Computed values

## Si atom adsorbed on the Si termination of MnP-type NiSi(101), outermost atoms shifted to the lowest-energy configuration found without enlarging the as-cut cell
DFT (r2SCAN) results
remark: this method missed its lab check on pure metals' adatoms; a lower path may exist; this form of the face wouldn't be stable in equilibrium
Em⊥, migration barrier perpendicular to the [010] direction: 0.82 eV

## the gas-phase dissociative electron attachment e⁻ + InCl(PH3) → In(PH3) + Cl⁻
PBE0-D3(BJ)//ωB97X-D3(BJ) results
remark: not checked against measurements
reaction threshold energy from thermochemistry at 0 K: 0.89 eV

## cyclo-SiSiSi adsorption structure on Rh(111)
optB88-vdW//rev-vdW-DF2 results
remark: the same calculation in rev-vdW-DF2 missed its lab check; an adsorbate's atoms are at most weakly bonded to each other
energy of formation from SiH4(g) and H2(g): -3.91 eV

## pair of neutral V and Xe atoms in vacuum, lowest-energy electronic solution found, vs. two non-interacting atoms
scalar-relativistic Hartree-Fock results
remark: not checked against measurements
potential energy of interaction with the atoms 2.2 Å apart: 3.433 eV
potential energy of interaction with the atoms 2.4 Å apart: 1.977 eV
potential energy of interaction with the atoms 2.6 Å apart: 1.260 eV
potential energy of interaction with the atoms 2.8 Å apart: 0.907 eV
potential energy of interaction with the atoms 3 Å apart: 0.703 eV

## vacuum-separated Hf0.5Zr0.5O2 (111) slab containing 2 cation layers and constructed from the monoclinic structure (space group P21/c), Hf and Zr on alternating planes, each surface covered with 4 H2O per 49 Å² cell
r2SCAN+rVV10 results
remark: this method missed its lab check
E_surf (mean of both faces, relative to the crystal and free H2O at 0 K): -0.17 J m-2
ΔE_ads per H2O vs. the bare slab (exothermic if negative): -1.353 eV

## AlH(CH3)2 adsorbed on Al/Co-terminated CoAl(110)
optB88-vdW//rev-vdW-DF2 results
remark: the same calculation in rev-vdW-DF2 missed its lab check on binding energies; some starts fell apart, so it may be short-lived
adsorption Gibbs free energy ΔG_ads(T, p) at T = 200 °C and p = 10 Pa, harmonic approximation: -1.22 eV
adsorption Gibbs free energy ΔG_ads(T, p) at T = 300 °C and p = 10 Pa, harmonic approximation: -0.97 eV
adsorption Gibbs free energy ΔG_ads(T, p) at T = 400 °C and p = 10 Pa, harmonic approximation: -0.72 eV

## clean (111) surface of aluminum, surface Al atom (bonded to 6 Al, and to C of the adsorbate; 0.7 Å above the adsorbate-free surface's top heavy atom) beside reacted GaMe3 (split into C2H6Ga (on Al) and CH3 (on Al)), adsorbate coverage of 0.91 per nm²
PBEsol ΔSCF on r2SCAN+rVV10 geometries results
remark: its lab check passed, but had no case like this; other products may be lower
Al 2p3/2 core-electron binding energy (CEBE) from EF on a scale anchored to one measured line: 72.60 eV
Al 2p3/2 BE shift from the substrate signal: -0.04 eV

## interstitial H in a stack of a-Al2O3 between W(110) electrodes, O-enriched by 6.2 per nm², interface 1, 8.6 Å from the electrode's outermost plane, within the amorphous Al2O3, 8.8×10¹³ per cm²
LAK results
remark: one site in one model
defect charge q for the Fermi level at that of the electrode: -1 e

## dication [Ti(H3SiO4)(OH)(H2O)4]²⁺ in water, octahedral, singlet, ligand bound by 1 O, protonated at O ×3; ligand, in any protonation state: silicate
B3LYP-D4/C-PCM with 12 explicit outer waters results
average Ti–O(ligand) bond length: 1.822 angstrom
average Ti–O(hydroxide) bond length: 1.754 angstrom
mean Ti–O(H2O) bond length: 2.091 angstrom
nHB donated to outer-shell waters: 10
number of solute–outer water hydrogen bonds with the solute as acceptor: 2

## amorphous In-Zn oxide (In:Zn = 1:2), O atom (neighbours Zn at 1.92 Å (which has 3 O), Zn at 1.96 Å (4 O), Zn at 2.03 Å (4 O), Zn at 2.06 Å (5 O); 2.75 Å from the defect) at an O vacancy (charge +2; the missing O was bonded to 1 In and 3 Zn; nearest metals In at 2.3 Å, Zn at 2.4 Å, Zn at 2.5 Å, Zn at 2.7 Å and Zn at 3.3 Å)
LAK ΔSCF on r2SCAN geometries results
remark: not checked against measurements; a learned potential made the glass; without the cell's charged background, about 0.2 eV higher per unit of positive charge
O 1s core-level shift (CLS) from the mean O binding energy in the pristine film: 0.52 eV

## V_O near the a-ZrO2/a-SiO2 interface, 1.2 Å into the amorphous ZrO2 from interface 1, total charge +2, reaction: H in the O vacancy + H on a nearby anion → the vacancy + H2
HISS results
remark: one path at one site in one model; an end point may not be fully relaxed; more than one step, with one saddle converged; not checked against measurements
Ea (forward): 0.67 eV
activation energy for the reverse reaction, Ea,r: 1.22 eV

## InGaZnO4 (space group P2/m), vacancy on the In sublattice (V_In), ordered rows of Ga and Zn, 0 charge state, total spin 1/2, at the In site 6-fold coordinated by O (average 2.19 Å), near-C1 symmetry
DD-PBE0 on HSE06 geometries results
remark: the state is in doubt
sum of Ga atomic spin populations: 0.00 electrons
sum of In atomic spin populations: 0.00 electrons
sum of O atomic spin populations: 1.00 electrons
sum of Zn atomic spin populations: 0.00 electrons

## one N atom replacing one O atom in amorphous In-Ga oxide (In:Ga atomic ratio 1:5), at an O site with original Ga–O bond lengths of 1.84, 1.84 and 1.92 Å
DFT (r2SCAN) results
remark: a learned potential made the glass; not checked against measurements, and a related check on crystals missed; one site in one model; includes a lasting rearrangement of the glass
(+1/-1) defect level above the top of the valence band: 1.23 eV

## clean (111) surface of iridium, Cl atom (in Cl3Si; bonded to Si, and to Ir of the surface) of reacted Si2Cl6 (split into Cl2Si (on Ir), Cl3Si (on Ir) and Cl (on Ir)), adsorbate coverage of 0.98 per nm²
PBEsol ΔSCF on r2SCAN+rVV10 geometries results
remark: its lab check passed, but had no case like this; other products may be lower
Cl 2p3/2 core-electron binding energy (CEBE) from EF on a scale anchored to one measured line: 198.85 eV

## tetragonal (P42/nmc) HfO2 with Al on 6.25% of the cation sites, Sc on 6.25% of the cation sites and compensating vacancies on 3.12% of the O sites, stress-free, one quasi-random Hf28Al2Sc2O62 cell
HSE06 on r2SCAN+rVV10 geometries results
remark: the same calculation in r2SCAN+rVV10 missed its lab check; the tetragonal cell is distorted, and is tetragonal only on average
total energy relative to the ferroelectric orthorhombic phase (Pca21): -21.8 meV per formula unit

## diamond cubic Si, Sb–vacancy pair (E center) (V_Si–Sb_Si), charge -2, spin 1/2, about D3d symmetry, nucleus: Si with 4 Si at 2.36 to 2.39 Å, 2.39 Å from the atom with the most spin, mean of 6 alike
hybrid DFT (HSE06) results
remark: probably depends on the cell's size; sensitive to the k-mesh; rough, as it's sensitive to the k-mesh; the isotropic part lacks core polarization
smallest-magnitude principal value of the ²⁹Si hyperfine tensor: -10.3 MHz
²⁹Si hyperfine parameter A2 (principal values ordered by magnitude): -10.7 MHz
largest-magnitude principal value of the ²⁹Si hyperfine tensor: -18.5 MHz

## MgO (space group Fm-3m), Na dopant on a Mg site (Na_Mg), charge state -1
DFT-PBEsol results
isotropic on-site force constant of Na: 9.3 eV/Å²

## gaseous SiMe2Cl⁻, singlet, anion of: chlorodimethylsilicon
ωB97X-D3(BJ) results
Si partial atomic charge (Hirshfeld): -0.13 e
Hirshfeld charge on each CH3 ligand: -0.26 e
Cl partial atomic charge (Hirshfeld): -0.35 e

## YPtP (space group P-6m2), relaxed using the r2SCAN functional
r2SCAN + Boltzmann transport with a constant mean free path results
remark: not checked against measurements
three-axis average of the transverse orbital MR at a field-mean free path product of 100 T nm: 0.23 %
three-axis average of the transverse orbital MR at a field-mean free path product of 1000 T nm: 12 %
orbital LMR at B × MFP = 100 T nm (mean of three axes): 0.037 %
orbital LMR at B × MFP = 1000 T nm (mean of three axes): 2.2 %

## surface reaction ScI3(ads) + AlI2(ads) → AlI3(ads) + ScI2(ads) on Al/Sc-terminated Al3Sc(111)
harmonic transition-state theory on r2SCAN+rVV10//rev-vdW-DF2 results
remark: the same calculation in rev-vdW-DF2 missed its lab check on barriers; the barrier may be too low, as DFT didn't follow the whole path
300 °C reverse rate constant per site at unit coverages, log10(k/s⁻¹): 13.1

## ZrSi2 (130) (space group Cmcm), outer planes as cut: Si/Si/ZrSi/Si at depths of 0.0/1.5/1.7/2.7 Å, axes: 3.7 × 14.8 × 3.7 Å
rev-vdW-DF2 results
remark: not checked against measurements; the surface reconstructs far from this termination
vacuum work function: 4.45 eV
expt.: ZrSi2 (Cmcm): work function = 3.95 eV

## wurtzite AlN (space group P63mc), B on Al's site next to O on N's site, in its lowest form at each charge
DD-r2SCAN results
remark: not checked against measurements
relaxation volume for q = +1, EF at the VBM: -7.1 Å3
relaxation volume of the defect with charge +1, electron chemical potential at the CBM: -0.1 Å3
rate of change of the formation energy with equibiaxial tensile strain in (001), charge +1, Fermi level at the top of the valence band: 199 meV/%
strain derivative of the defect formation energy for uniaxial stress along [100] (tensile strain positive), charge state +1, EF at the VBM, minimum over defect orientations: 32 meV/%
formation energy change per unit tensile strain under [100] uniaxial stress, highest value over orientations, q = +1, EF at the valence band maximum: 148 meV/%

## ordered Sc0.125Al0.875N (space group Cm), interstitial As (As_i), ordered alloy
DD-RSH-CAM results
remark: a lower state may be missing; this method missed its lab check on levels
emission FWHM at 300 K for electron capture in charge state +1: 0.61 eV

## excess Mn atom in non-crystalline SiO2, total cell charge 0, mean over cells of the lowest-energy site
DFT (r2SCAN) results
remark: a learned potential made the glass
atoms-in-molecules (AIM) charge on Mn: 1.30 e
total spin magnetic moment: 5 μB

## MoOCl4* + Si* → MoOCl3* + SiCl* over Mo(110) at an Si precoverage of 10.7 per nm², in-plane cell area 1.12 nm²
harmonic transition-state theory on rev-vdW-DF2 results
remark: this method missed its lab check on clean surfaces' barriers; the surface itself rearranges; an adsorbed state may be short-lived; it may split as it lands; a ligand has nearly left the adsorbed molecule; only an estimate, as no saddle converged; may be too fast, as any rise to the separated fragments isn't counted
log10 of the forward rate constant in site⁻¹ s⁻¹ at 200 °C and unit coverages: 2.7
log10 of the forward rate constant in site⁻¹ s⁻¹ at 300 °C and unit coverages: 4.4
log10 of the forward rate constant in site⁻¹ s⁻¹ at 400 °C and unit coverages: 5.5

## gaseous TaCl, name: tantalum monochloride
ωB97M-V//ωB97X-D3(BJ) results
remark: a ground state's spin is unsure
spin multiplicity of the lowest electronic state: 3

## dissociative electron attachment to gas-phase TaO2H yielding Ta(O)H⁻ + O
ωB97M-V//ωB97X-D3(BJ) results
remark: not checked against measurements
reaction threshold energy from thermochemistry at 0 K: 5.78 eV

## aqueous cleavage of the Al-O bond of Al(OH)2(H2O)-OSi(OH)3 (a cluster model of a silicate of Al) by water (helped by NH3), 3 additional explicit water molecules, 1 M etchant, hydrolysis
ωB97M-V/SMD//B3LYP-D4 results
remark: this method missed its lab check; the metal has fewer neighbors than in many solids, so may react far more easily than its film; the metal may hold too few waters; ωB97M-V's barriers on metals are below measured ones; forms with a further bridge, which can be much lower, were left out
electronic part (gas phase) of the Gibbs activation barrier at 25 °C: 95.5 kJ mol⁻¹
implicit solvation contribution to the free energy barrier at 25 °C: -16.5 kJ mol⁻¹
ZPE correction to the activation free energy at 25 °C: -1.7 kJ mol⁻¹
ΔH_therm contribution to ΔG‡(25 °C): -4.6 kJ mol⁻¹
-TΔS term in the Gibbs free energy barrier at 25 °C: 9.3 kJ mol⁻¹

## gas-phase dissociative electron attachment e⁻ + AlMe(hfac) → Al(hfac)⁻ + CH3, hfac: hexafluoroacetylacetonato
B2GP-PLYP-D3(BJ)//ωB97X-D3(BJ) results
remark: not checked against measurements
reaction threshold energy from thermochemistry at 0 K: 0.76 eV

## non-crystalline In-Ga oxide of metal composition In:Ga = 1:2, Ga atom (neighbours O at 1.87, 1.90, 1.93, 1.98 and 2.02 Å; nearest metal Ga at 2.86 Å; 4.14 Å from the defect) at an O vacancy (charge +1; the missing O was bonded to 2 Ga; nearest metals Ga at 1.7 Å, Ga at 1.9 Å, Ga at 2.6 Å, In at 3.3 Å and In at 3.6 Å)
DFT (r2SCAN) results
remark: a learned potential made the glass; this form is never the stable one in HSE06
s-channel spin population in the atom's projector augmented-wave sphere: 0.002 electrons
p-electron spin moment of the atom within its PAW sphere: 0.002 electrons
l = 2 spin population in the atom's PAW augmentation sphere: 0.002 electrons

## dried a-SiO2 with strained, exposed Si sites and 1.4 free OH/nm², reaction HfCp(NMe2)3 → Hf(C5H5)(NMe2)2* + NMe2* (opening one of the surface's Si-O bonds; HfCp(NMe2)3 = (cyclopentadienyl)tris(dimethylamido)hafnium), cell footprint 1.45 nm², gas pressure set to 10 Pa
transition-state theory on rev-vdW-DF2//r2SCAN+rVV10 results
remark: this method missed its lab check on sticking probabilities; a lower path may exist; an unconfirmed saddle; one patch of a glass that a learned potential made; the slab has a lower form; with estimated vibrations
log10 of the reverse rate constant in s⁻¹ at 250 °C: -1.0
log10 of the reactive sticking coefficient at 250 °C: 0.0

## surface reaction of acac ligands with adsorbed HCOOH to adsorbed Hacac and HCOO on Ru(10-15), Hacac: acetylacetone (enol), acac: acetylacetonate
rev-vdW-DF2 results
remark: the barrier may be too low, as DFT didn't follow the whole path
oxygen-hydrogen distance in the activated complex (bond being broken): 1.27 angstrom
length of the forming O-H bond in the transition state: 1.18 angstrom
TS imaginary mode frequency with a frozen slab (absolute value): 700 cm^-1
net adsorbate charge at the transition state from Bader analysis: -1.22 e
zero-point vibrational energy correction to the forward reaction barrier: -0.11 eV